DFT results

[PBE] TaP (tantalum monophosphide) [No. 109]: Hill shear modulus = 125.1 GPa, aggregate Young's modulus Y (VRH) = 312.0 GPa, C11 = 369.6 GPa, C12 = 152.1 GPa, C13 = 127.4 GPa, C33 = 306.9 GPa
[PET-OMAD-S (machine-learned potential)] CsRbPtCl3Br3 [No. 160]: Hill shear modulus = 5.41 GPa, aggregate Young's modulus Y (VRH) = 13.78 GPa, C11 = 17.89 GPa, C12 = 6.60 GPa, C13 = 5.81 GPa, C33 = 18.60 GPa
[PET-MAD-S 1.6+D3(BJ) (machine-learned potential)] SrCaSbI [No. 123]: Hill shear modulus = 24.85 GPa, aggregate Young's modulus Y (VRH) = 60.41 GPa, polycrystalline Poisson's ratio ν (Hill average) = 0.216
[PET-OMat-S (machine-learned potential)] Fe2Co3Ga [No. 123]: Hill shear modulus = 78.80 GPa, aggregate Young's modulus Y (VRH) = 205.5 GPa, C11 = 229.0 GPa, C12 = 142.7 GPa, C13 = 148.4 GPa, C33 = 232.8 GPa
[PET-OMat-S (machine-learned potential)] Hf3Si3N8 [No. 146]: Hill shear modulus = 77.94 GPa, aggregate Young's modulus Y (VRH) = 201.4 GPa, C11 = 231.9 GPa, C12 = 98.39 GPa, C13 = 113.3 GPa, C33 = 377.6 GPa
[PET-OMat-S (machine-learned potential)] FeTi2P2Cl2 [No. 8]: Hill shear modulus = 21.72 GPa, aggregate Young's modulus Y (VRH) = 50.08 GPa, polycrystalline Poisson's ratio ν (Hill average) = 0.153, isotropic aggregate VP = 3.892 km/s, aggregate shear-wave velocity VS = 2.491 km/s, Debye characteristic temperature from elastic data = 303.9 K
[LDA] Au4O3S3 [No. 5]: Hill shear modulus = 28.44 GPa, aggregate Young's modulus Y (VRH) = 76.43 GPa, polycrystalline Poisson's ratio ν (Hill average) = 0.344, isotropic aggregate VP = 3.541 km/s, aggregate shear-wave velocity VS = 1.727 km/s
[PET-MAD-S 1.6+D3(BJ) (machine-learned potential)] BeHg2Zn2Te5 [R3m]: Hill shear modulus = 19.87 GPa, aggregate Young's modulus Y (VRH) = 52.20 GPa, C11 = 72.97 GPa, C12 = 30.29 GPa, C13 = 30.11 GPa, C33 = 95.96 GPa